Computed values

Compound, Symmetry, Case, Theory, Result
Nd5NSe4, P21/m, (10-3) surface, r²SCAN, surface energy 0.7 J m⁻²
Ni₃RuPt₂, No. 12, -, r²SCAN, site magnetic moment (max.) 1.02 μB; magnetization 0.64 T; Fermi-level spin polarization magnitude 55 %; energy change from FM to the most stable non-FM ordering 34 meV per magnetic atom
Ir2CuGa3, C2, (001) surface, r²SCAN, surface energy 1.6 J m⁻²
Ir₃Ge₇, No. 229, (111) face, r²SCAN, surface energy 1.0 J m⁻²
Rb₃La₂AuS₄, No. 10, -, r²SCAN, mass density 4.39 g/cm^3; decomposition energy (negative if stable) 28 meV atom⁻¹; E_coh 4.31 eV atom⁻¹
SrSnN2, R-3m, -, r²SCAN+rVV10, volume per atom 14 Å^3/atom
CuInHfS₄, No. 74, -, r²SCAN+rVV10, enthalpy of formation -1.1 eV atom⁻¹
SrBe₄O₅, No. 14, -, r²SCAN, calculated smallest valence-to-conduction band separation at the same k-point 5.48 eV
Ag₅Bi₄Se₄S₅, No. 139, (101) face, r²SCAN+rVV10, E_vac − EF 5.2 eV
FeNiRh2Zn2, P-3m1, -, r²SCAN, site magnetic moment (max.) 3.34 μB; magnetization 0.68 T; Fermi-level spin polarization magnitude 24 %; energy change from FM to the most stable non-FM ordering 68.3 meV per magnetic atom
Gd7HfV7SiO32, Fmm2, (010) surface, r²SCAN, surface energy 0.7 J m⁻²
Sc₄Hf₃S₁₂, No. 12, -, r²SCAN+rVV10, calculated smallest valence-to-conduction band separation at the same k-point 2.04 eV